Computed values

(110) tetragonal ScTiNi2 surface (P4/mmm, No. 123), t_film = 4.3 Å
functional: DFT-LDA
electron work function: 3.6 eV

(010) orthorhombic Y2PdCuAl4 surface (Amm2, No. 38), t_film = 4.2 Å
functional: AM05
electron work function: 3.3 eV

(010) monoclinic Ru3Pt2Ag surface (Cm, No. 8), t_film = 8.1 Å
functional: r²SCAN+SOC
electron work function: 4.6 eV

CaMg5La2 (I4/mmm), (100) surface, 12.4 Å film
functional: DFT (PBEsol)
electron work function: 3.3 eV